When trigonal WMoS₂Se₂ (space group No. 156) (shear strain of +1.2% between the [112̄0] and [0001] directions) is calculated with PBE+D3(BJ), the mean nearest-neighbour distance is 2.457 Å, the shortest W–neighbor distance in the first coordination shell is 2.411 Å and the distance from tungsten to the furthest atom in its first coordination sphere is 2.531 Å.

When monoclinic CdZnO₂ (space group No. 8) (shear strain of +2.25% between the [010] and [100] directions) is calculated with r2SCAN, the mean nearest-neighbour distance is 2.042 Å, the shortest Cd–neighbor distance in the first coordination shell is 2.160 Å and the distance from cadmium to the furthest atom in its first coordination sphere is 2.236 Å.

We ran PBEsol on orthorhombic HfWO₄ (space group No. 65) (fixed HfVO₄ cell) and found that its mean nearest-neighbour distance is 1.978 Å and its average nearest-neighbor distance at the 6-coordinate W site is 1.987 Å.

We ran LDA on TiTaNbC3 (space group I4mm) (on the lattice of VTaNbC3) and found that its mean nearest-neighbour distance is 2.133 Å and its average nearest-neighbor distance at the 6-coordinate Ti site is 2.157 Å.

We ran PBEsol on trigonal InAl₅N₆ (space group No. 156) (shear strain of +1.8% between the [11̄00] and [112̄0] directions) and found that its mean nearest-neighbour distance is 1.907 Å, its shortest Al–neighbor distance in the first coordination shell is 1.876 Å and its distance from aluminum to the furthest atom in its first coordination sphere is 1.926 Å.

When W2Mo2Se5Te3 (space group P3m1) (+3.6% shear strain between [11-20] and [1-100]) is calculated with PBE+D3(BJ), the mean nearest-neighbour distance is 2.571 Å, the shortest Se–neighbor distance in the first coordination shell is 2.522 Å and the distance from selenium to the furthest atom in its first coordination sphere is 2.565 Å.

We ran PBEsol on MgGdIr4 (space group F-43m) (on the lattice of MgGdNi4) and found that its mean nearest-neighbour distance is 2.583 Å and its average nearest-neighbor distance at the 6-coordinate Ir site is 2.446 Å.

When monoclinic LiCoF₄ (space group No. 14) (under uniaxial strain of +2% in the [010] direction, other dimensions fixed) is calculated with PBE, the mean nearest-neighbour distance is 1.930 Å, the shortest F–neighbor distance in the first coordination shell is 1.838 Å and the distance from fluorine to the furthest atom in its first coordination sphere is 2.055 Å.

We ran PBE on rhombohedral Al₄NPAs₂ (space group No. 160) (fixed Ga₄NPAs₂ cell) and found that its mean nearest-neighbour distance is 2.257 Å and its average first-shell bond length around the Al site is 2.338 Å.

When a sheet of ReSeTe is calculated with PBEsol, the mean nearest-neighbour distance is 2.545 Å, the vertical distance between the top and bottom atoms is 3.495 Å, the unit-cell parameter a is 3.613 Å, the unit cell dimension b is 5.931 Å and the average nearest-neighbor distance at the 6-coordinate Re site is 2.589 Å.

When orthorhombic Pt₂PdSi (space group No. 26) (fixed Pt₂GeSi cell) is calculated with PBE, the mean nearest-neighbour distance is 2.408 Å and the average nearest-neighbor distance at the 8-coordinate Pd site is 2.742 Å.

We ran PBEsol on BaSnO3 (space group Pm-3m) (on the lattice of SrSnO3) and found that its mean nearest-neighbour distance is 2.201 Å and its average nearest-neighbor distance at the 12-coordinate Ba site is 2.875 Å.

We ran PBEsol on tetragonal TaNbIr₂ (space group No. 123) (+1.6% (001) biaxial strain, out-of-plane dimension fixed) and found that its mean nearest-neighbour distance is 2.803 Å, its shortest Ta–neighbor distance in the first coordination shell is 2.798 Å and its distance from tantalum to the furthest atom in its first coordination sphere is 2.893 Å.

When cubic caesium lead bromide (space group No. 221) (fixed CsPbI₃ cell) is calculated with r2SCAN, the mean nearest-neighbour distance is 3.438 Å and the average nearest-neighbor distance at the 2-coordinate Br site is 3.175 Å.

We ran PBE on tetragonal Li₃Ti₂Zn₃ (space group No. 99) (fixed Li₃Mn₂Zn₃ cell) and found that its mean nearest-neighbour distance is 2.665 Å and its average nearest-neighbor distance at the 13-coordinate Ti site is 2.832 Å.

When MgTiO3 (space group R-3) (on the lattice of CdTiO3) is calculated with PBEsol, the mean nearest-neighbour distance is 1.948 Å and the average nearest-neighbor distance at the 6-coordinate Mg site is 2.238 Å.

When a two-dimensional crystal of CeLaTe₆ (under an in-plane biaxial strain of +1%) is calculated with PBEsol, the mean nearest-neighbour distance is 3.167 Å, the vertical distance between the top and bottom atoms is 9.112 Å, the shortest La–neighbor distance in the first coordination shell is 3.248 Å and the distance from lanthanum to the furthest atom in its first coordination sphere is 3.355 Å.

When tetragonal BaSrHf₂O₆ (space group No. 123) (shear strain of +3% between the [110] and [001] directions) is calculated with r2SCAN, the mean nearest-neighbour distance is 2.225 Å, the shortest Hf–neighbor distance in the first coordination shell is 2.040 Å and the distance from hafnium to the furthest atom in its first coordination sphere is 2.095 Å.

We ran PBEsol on tetragonal Fe₅PtNi₄ (space group No. 123) (shear strain of +3.6% between the [100] and [001] directions) and found that its mean nearest-neighbour distance is 2.460 Å, its shortest Fe–neighbor distance in the first coordination shell is 2.450 Å and its distance from iron to the furthest atom in its first coordination sphere is 2.690 Å.

When rhombohedral Zn₅S₂Te₃ (space group No. 160) (under uniaxial strain of -2.25% in the [11̄00] direction, other dimensions fixed) is calculated with PBEsol, the mean nearest-neighbour distance is 2.421 Å, the shortest Zn–neighbor distance in the first coordination shell is 2.301 Å and the distance from zinc to the furthest atom in its first coordination sphere is 2.614 Å.

When hexagonal WMo₃N₄ (space group No. 187) (shear strain of +2.4% between the [112̄0] and [11̄00] directions) is calculated with PBEsol, the mean nearest-neighbour distance is 2.136 Å, the shortest Mo–neighbor distance in the first coordination shell is 2.130 Å and the distance from molybdenum to the furthest atom in its first coordination sphere is 2.230 Å.

When InGa2SbBi2 (space group P3m1) (+1.5% biaxial strain in the (0001) plane, other dimensions held) is calculated with r2SCAN, the mean nearest-neighbour distance is 2.755 Å, the shortest Bi–neighbor distance in the first coordination shell is 2.766 Å and the distance from bismuth to the furthest atom in its first coordination sphere is 2.938 Å.

We ran PBE on rhombohedral KPd₂O₃ (space group No. 166) (+1% (0001) biaxial strain, out-of-plane dimension fixed) and found that its mean nearest-neighbour distance is 2.170 Å, its shortest K–neighbor distance in the first coordination shell is 2.712 Å and its distance from potassium to the furthest atom in its first coordination sphere is 2.851 Å.

We ran PBE on hexagonal Zr₅CuPb₃ (space group No. 193) (+1% (0001) biaxial strain, out-of-plane dimension fixed) and found that its mean nearest-neighbour distance is 2.882 Å, its shortest Cu–neighbor distance in the first coordination shell is 2.726 Å and its distance from copper to the furthest atom in its first coordination sphere is 2.978 Å.

We ran PBE on cubic ZnCo₂Se₄ (space group No. 227) (fixed ZnMn₂Se₄ cell) and found that its mean nearest-neighbour distance is 2.514 Å and its average nearest-neighbor distance at the 6-coordinate Co site is 2.490 Å.

We ran PBEsol on MnRu3 (space group P4/mmm) (on the lattice of MnFe3) and found that its mean nearest-neighbour distance is 2.370 Å and its average nearest-neighbor distance at the 8-coordinate Ru site is 2.438 Å.

When tetragonal Ca₄SnBi (space group No. 99) (fixed Ca₄AlBi cell) is calculated with r2SCAN, the mean nearest-neighbour distance is 3.233 Å and the average nearest-neighbor distance at the 9-coordinate Sn site is 3.351 Å.

When tetragonal Ni₆InAs (space group No. 123) (+2.4% (100) biaxial strain, out-of-plane dimension fixed) is calculated with PBEsol, the mean nearest-neighbour distance is 2.520 Å, the shortest In–neighbor distance in the first coordination shell is 2.586 Å and the distance from indium to the furthest atom in its first coordination sphere is 2.686 Å.

We ran PBE on GaAl3PSbAs2 (space group Amm2) (+3.6% biaxial strain in the (001) plane, other dimensions held) and found that its mean nearest-neighbour distance is 2.520 Å, its shortest Al–neighbor distance in the first coordination shell is 2.473 Å and its distance from aluminum to the furthest atom in its first coordination sphere is 2.687 Å.

We ran PBEsol on monoclinic Li₂GaAlO₄ (space group No. 12) (+3% (010) biaxial strain, out-of-plane dimension fixed) and found that its mean nearest-neighbour distance is 2.007 Å, its shortest Li–neighbor distance in the first coordination shell is 2.145 Å and its distance from lithium to the furthest atom in its first coordination sphere is 2.272 Å.

When monoclinic Sn₃GeSi₂N₈ (space group No. 6) (+1.5% (001) biaxial strain, out-of-plane dimension fixed) is calculated with PBE, the mean nearest-neighbour distance is 1.856 Å, the shortest Sn–neighbor distance in the first coordination shell is 2.007 Å and the distance from tin to the furthest atom in its first coordination sphere is 2.103 Å.

We ran PBE on trigonal Mo₂NbCN₂ (space group No. 156) (fixed Ta₂NbCN₂ cell) and found that its mean nearest-neighbour distance is 2.222 Å and its average nearest-neighbor distance at the 6-coordinate Mo site is 2.221 Å.